First-principles data

formula & case & method & remark & result \\
\hline
the reaction hfac* + H2O* → Hhfac* + OH* on Rh(111) & Hhfac: hexafluoroacetylacetone (enol), hfac: hexafluoroacetylacetonate & harmonic transition-state theory on r2SCAN+rVV10//rev-vdW-DF2 & the same calculation in rev-vdW-DF2 missed its lab check on barriers; the saddle is mainly another motion than the bond's breaking; the slab's lower magnetic state isn't used & log10 of the forward rate constant in s⁻¹ (200 °C, per site at unit coverages) 9.7; log10 of the forward rate constant in s⁻¹ (300 °C, per site at unit coverages) 9.9; log10 of the forward rate constant in s⁻¹ (400 °C, per site at unit coverages) 10.0; log10 of the backward rate constant in s⁻¹ (300 °C, per site at unit coverages) 11.2 \\
H2* → 2 H* on Co(0001) & - & harmonic transition-state theory on optB88-vdW//rev-vdW-DF2 & the same calculation in rev-vdW-DF2 missed its lab check on barriers; a stray imaginary mode, so a lower structure may lie near; it probably has a faster way to split; DFT didn't follow the whole path & log10 of the forward rate constant in s⁻¹ (200 °C) 12.3; log10 of the forward rate constant in s⁻¹ (300 °C) 12.7; log10 of the forward rate constant in s⁻¹ (400 °C) 13.0; log10 of the backward rate constant in s⁻¹ (300 °C, per site at unit coverages) 6.8; log10 of the reaction probability per collision from the gas (300 °C) -0.3 \\
the reaction Ru(PhEt)* + O* → Ru(cyclo[C(CH2CH2)CHCHCHCHCH])* + OH* on Ru(10-15) & PhEt: ethylbenzene & harmonic transition-state theory on rev-vdW-DF2 & this method missed its lab check on barriers & log10 of the forward rate constant in s⁻¹ (200 °C, per site at unit coverages) -5.8; log10 of the forward rate constant in s⁻¹ (300 °C, per site at unit coverages) -2.6; log10 of the forward rate constant in s⁻¹ (400 °C, per site at unit coverages) -0.4; log10 of the backward rate constant in s⁻¹ (300 °C, per site at unit coverages) -2.1 \\
reaction Ir(CH2CHCHCH2)(Cp)* → Ir(Cp)* + CH2CHCHCH2* on Ir(211) & - & harmonic transition-state theory on r2SCAN+rVV10//rev-vdW-DF2 & the same calculation in rev-vdW-DF2 missed its lab check on barriers & log10 of the forward rate constant in s⁻¹ (200 °C) 11.9; log10 of the forward rate constant in s⁻¹ (300 °C) 12.1; log10 of the forward rate constant in s⁻¹ (400 °C) 12.3; log10 of the backward rate constant in s⁻¹ (300 °C, per site at unit coverages) -4.8; log10 of the reaction probability per collision from the gas (300 °C) 0.0 \\
MoOBr2(ads) → MoBr2(ads) + O(ads) on Si-terminated tetragonal MoSi2(112) & - & harmonic transition-state theory on r2SCAN+rVV10//rev-vdW-DF2 & the same calculation in rev-vdW-DF2 missed its lab check on barriers & log10 of the forward rate constant in s⁻¹ (200 °C) 9.0; log10 of the forward rate constant in s⁻¹ (300 °C) 9.7; log10 of the forward rate constant in s⁻¹ (400 °C) 10.1; log10 of the backward rate constant in s⁻¹ (300 °C, per site at unit coverages) 4.4 \\
decomposition of surface-bound SiBr2(CH3)2 to surface-bound SiBr(CH3)2 and bromine adatom on Mo(110) & - & harmonic transition-state theory on rev-vdW-DF2 & this method missed its lab check on barriers; the barrier may be too low, as DFT didn't follow the whole path & log10 of the forward rate constant in s⁻¹ (200 °C) 11.0; log10 of the forward rate constant in s⁻¹ (300 °C) 11.3; log10 of the forward rate constant in s⁻¹ (400 °C) 11.4; log10 of the backward rate constant in s⁻¹ (300 °C, per site at unit coverages) 8.3; log10 of the reaction probability per collision from the gas (300 °C) 0.0 \\
CH3NHCCH* → CH3NCCH* + H* on Al/Co-terminated CoAl(110) & - & harmonic transition-state theory on RPBE//rev-vdW-DF2 & - & log10 of the forward rate constant in s⁻¹ (200 °C) 5.2; log10 of the forward rate constant in s⁻¹ (300 °C) 6.5; log10 of the forward rate constant in s⁻¹ (400 °C) 7.4; log10 of the backward rate constant in s⁻¹ (300 °C, per site at unit coverages) 7.0; log10 of the reaction probability per collision from the gas (300 °C) 0.0 \\
reaction Ta(N(CH3)2)2* → Ta(N(CH3)2)* + N(CH3)2* on Si-terminated TaSi2(10-12) & - & harmonic transition-state theory on rev-vdW-DF2 & this method missed its lab check on barriers & log10 of the forward rate constant in s⁻¹ (200 °C) 7.2; log10 of the forward rate constant in s⁻¹ (300 °C) 8.3; log10 of the forward rate constant in s⁻¹ (400 °C) 9.0; log10 of the backward rate constant in s⁻¹ (300 °C, per site at unit coverages) 7.8 \\
the reaction NH3* + Br* → NH2* + HBr* on N-terminated ε-TaN(10-11) & - & harmonic transition-state theory on optB88-vdW//rev-vdW-DF2 & the same calculation in rev-vdW-DF2 missed its lab check on barriers; probably too high; only an estimate, as no saddle converged & log10 of the forward rate constant in s⁻¹ (200 °C, per site at unit coverages) -5.7; log10 of the forward rate constant in s⁻¹ (300 °C, per site at unit coverages) -2.2; log10 of the forward rate constant in s⁻¹ (400 °C, per site at unit coverages) 0.2; log10 of the backward rate constant in s⁻¹ (300 °C, per site at unit coverages) 10.1 \\
Langmuir–Hinshelwood step Ti(CH3)Br3* + H* → TiBr3* + CH4* on the Al-terminated (110) face of γ-TiAl & - & harmonic transition-state theory on rev-vdW-DF2 & this method missed its lab check on barriers; a much lower path may exist & log10 of the forward rate constant in s⁻¹ (200 °C, per site at unit coverages) -2.2; log10 of the forward rate constant in s⁻¹ (300 °C, per site at unit coverages) 0.5; log10 of the forward rate constant in s⁻¹ (400 °C, per site at unit coverages) 2.5; log10 of the backward rate constant in s⁻¹ (300 °C, per site at unit coverages) -0.7 \\
SiBr3CH3* → SiBr3* + CH3* on Si-terminated tetragonal WSi2(112) & - & harmonic transition-state theory on optB88-vdW//rev-vdW-DF2 & the same calculation in rev-vdW-DF2 missed its lab check on barriers & log10 of the forward rate constant in s⁻¹ (200 °C) -2.3; log10 of the forward rate constant in s⁻¹ (300 °C) 0.4; log10 of the forward rate constant in s⁻¹ (400 °C) 2.4; log10 of the backward rate constant in s⁻¹ (300 °C, per site at unit coverages) -10.8; log10 of the reaction probability per collision from the gas (300 °C) -11.3 \\
Al(CH3)2F* → Al(CH3)F* + CH3* on Al-terminated Al3Ta(110) & - & harmonic transition-state theory on optB88-vdW//rev-vdW-DF2 & the same calculation in rev-vdW-DF2 missed its lab check on barriers; the saddle has no imaginary mode on a rigid slab & log10 of the forward rate constant in s⁻¹ (200 °C) 8.3; log10 of the forward rate constant in s⁻¹ (300 °C) 9.1; log10 of the forward rate constant in s⁻¹ (400 °C) 9.8; log10 of the backward rate constant in s⁻¹ (300 °C, per site at unit coverages) 9.6; log10 of the reaction probability per collision from the gas (300 °C) 0.0 \\
reaction N2* → 2 N* on Sc/Si-terminated ScSi(010) (axes c < a < b) & - & harmonic transition-state theory on RPBE//rev-vdW-DF2 & an earlier saddle may be higher; no saddle was found on the path & log10 of the forward rate constant in s⁻¹ (200 °C) 8.2; log10 of the forward rate constant in s⁻¹ (300 °C) 9.0; log10 of the forward rate constant in s⁻¹ (400 °C) 9.6; log10 of the reaction probability per collision from the gas (300 °C) -5.1 \\
decomposition of surface-bound CH3CH to surface-bound CH3C and hydrogen adatom on Ni(111) & - & harmonic transition-state theory on rev-vdW-DF2 & this method missed its lab check on barriers & log10 of the forward rate constant in s⁻¹ (200 °C) 12.3; log10 of the forward rate constant in s⁻¹ (300 °C) 12.5; log10 of the forward rate constant in s⁻¹ (400 °C) 12.6; log10 of the backward rate constant in s⁻¹ (300 °C, per site at unit coverages) 6.2 \\
the reaction CH3CH* → CH2CH* + H* on Si-terminated NiSi2(111) & - & harmonic transition-state theory on r2SCAN+rVV10//rev-vdW-DF2 & the same calculation in rev-vdW-DF2 missed its lab check on barriers & log10 of the forward rate constant in s⁻¹ (200 °C) 8.2; log10 of the forward rate constant in s⁻¹ (300 °C) 9.1; log10 of the forward rate constant in s⁻¹ (400 °C) 9.7; log10 of the backward rate constant in s⁻¹ (300 °C, per site at unit coverages) 6.0 \\
reaction Al(CH3CH(CH2)CH3)2(Cp)* → Al(CH3CH(CH2)CH3)(Cp)* + CH3CH(CH2)CH3* on Al-terminated Al3Ti(110) & - & harmonic transition-state theory on RPBE//rev-vdW-DF2 & the path may rise further; only an estimate, as no saddle converged; the reactant is unbound in this method, so this means little & log10 of the forward rate constant in s⁻¹ (200 °C) 2.3; log10 of the forward rate constant in s⁻¹ (300 °C) 4.1; log10 of the forward rate constant in s⁻¹ (400 °C) 5.4 \\
reaction cyclo[CH(SiCl3)CHCHCHCH]* → cyclo[CH(SiCl2)CHCHCHCH]* + Cl* on Ni/Si-terminated NiSi(010) (axes b < a < c) & - & harmonic transition-state theory on rev-vdW-DF2 & this method missed its lab check on barriers & log10 of the forward rate constant in s⁻¹ (200 °C) -1.7; log10 of the forward rate constant in s⁻¹ (300 °C) 0.9; log10 of the forward rate constant in s⁻¹ (400 °C) 2.8; log10 of the backward rate constant in s⁻¹ (300 °C, per site at unit coverages) -8.0; log10 of the reaction probability per collision from the gas (300 °C) 0.0 \\
the reaction CH2C* → CH2* + C* on W(110) & - & harmonic transition-state theory on rev-vdW-DF2 & this method missed its lab check on barriers & log10 of the forward rate constant in s⁻¹ (200 °C) 1.0; log10 of the forward rate constant in s⁻¹ (300 °C) 3.2; log10 of the forward rate constant in s⁻¹ (400 °C) 4.7; log10 of the backward rate constant in s⁻¹ (300 °C, per site at unit coverages) -0.3 \\
decomposition of surface-bound CH2CHCH2 to surface-bound CH2CCH2 and hydrogen adatom on Cu(111) & - & harmonic transition-state theory on RPBE//rev-vdW-DF2 & - & log10 of the forward rate constant in s⁻¹ (200 °C) -3.4; log10 of the forward rate constant in s⁻¹ (300 °C) -0.5; log10 of the forward rate constant in s⁻¹ (400 °C) 1.5; log10 of the backward rate constant in s⁻¹ (300 °C, per site at unit coverages) 7.9 \\
CHNH* dissociation into CH* and NH* on the Al/Ni-terminated NiAl(110) surface & - & harmonic transition-state theory on optB88-vdW//rev-vdW-DF2 & the same calculation in rev-vdW-DF2 missed its lab check on barriers & log10 of the forward rate constant in s⁻¹ (200 °C) 4.4; log10 of the forward rate constant in s⁻¹ (300 °C) 5.9; log10 of the forward rate constant in s⁻¹ (400 °C) 7.0; log10 of the backward rate constant in s⁻¹ (300 °C, per site at unit coverages) 1.5 \\
SiH3CH2CHCH2* dissociation into CH2CHCH2* and SiH3* on the Co/Si-terminated CoSi(100) surface & - & harmonic transition-state theory on r2SCAN+rVV10//rev-vdW-DF2 & the same calculation in rev-vdW-DF2 missed its lab check on barriers; it probably has a faster way to split; the slab's lower magnetic state isn't used & log10 of the forward rate constant in s⁻¹ (200 °C) 1.1; log10 of the forward rate constant in s⁻¹ (300 °C) 3.3; log10 of the forward rate constant in s⁻¹ (400 °C) 4.8; log10 of the backward rate constant in s⁻¹ (300 °C, per site at unit coverages) 0.8; log10 of the reaction probability per collision from the gas (300 °C) 0.0 \\
elementary step *Mo(N(CH3)2)3 → *Mo(N(CH3)2)2 + *N(CH3)2 over the Si-terminated Mo3Si (110) facet & - & harmonic transition-state theory on rev-vdW-DF2 & this method missed its lab check on barriers & log10 of the forward rate constant in s⁻¹ (200 °C) 8.9; log10 of the forward rate constant in s⁻¹ (300 °C) 9.7; log10 of the forward rate constant in s⁻¹ (400 °C) 10.2; log10 of the backward rate constant in s⁻¹ (300 °C, per site at unit coverages) 5.3 \\
CH2C* dissociation to CHC* and H* on the Mo/N termination of β-Mo2N(001) & - & harmonic transition-state theory on optB88-vdW//rev-vdW-DF2 & the same calculation in rev-vdW-DF2 missed its lab check on barriers; the program warned about an electronic state & log10 of the forward rate constant in s⁻¹ (200 °C) 5.8; log10 of the forward rate constant in s⁻¹ (300 °C) 7.1; log10 of the forward rate constant in s⁻¹ (400 °C) 8.0; log10 of the backward rate constant in s⁻¹ (300 °C, per site at unit coverages) 9.0 \\
*CHNH → *HCN + *H on Mo5Si3(110) (Si-terminated) & - & harmonic transition-state theory on optB88-vdW//rev-vdW-DF2 & the same calculation in rev-vdW-DF2 missed its lab check on barriers & log10 of the forward rate constant in s⁻¹ (200 °C) 1.2; log10 of the forward rate constant in s⁻¹ (300 °C) 3.4; log10 of the forward rate constant in s⁻¹ (400 °C) 4.9; log10 of the backward rate constant in s⁻¹ (300 °C, per site at unit coverages) 2.9 \\